DFT results

compound; case; method; remark; solute segregation energy, referenced to a substitutional site in bulk Cu (negative values favour segregation) [eV]
Pb solute atom at the [001] symmetric tilt Σ5 (210) grain boundary in face-centred cubic Cu; solute on the most highly compressed Cu site, 0.86 nm² of boundary per solute atom; r²SCAN; this method missed its lab check; -0.01
Si at the coincidence interface of Cu(111) with N-terminated TiN(111); most stable interstitial site, one solute atom per 0.66 nm², matched at 4:3 surface cells, rotated by 30°, TiN strained by -2.4% and -2.4%; r²SCAN; "not checked against measurements; an idealized interface, with no sites tried inside the TiN"; 1.74
Ti at the coincidence-site interface formed by Cu(111) and 3C-SiC(-1-1-1) with C termination; most compressed Cu site, solute density 1/0.72 nm⁻², coincidence cell 13:9, twist 13.9°, ε(SiC) = -1.4%, -1.4%; r²SCAN; "not checked against measurements; an idealized interface, with no sites tried inside the SiC"; -0.49
Pt solute at the Cu(111)∥bcc-Ta(110) CSL interface; substituting on the most open Cu site, one solute atom per 0.78 nm², matched at 14:10 surface cells, rotated by 10.2°, Ta strained by 3.1% and -2.7%; r²SCAN; "not checked against measurements; an idealized interface, with no sites tried inside the Ta"; -0.73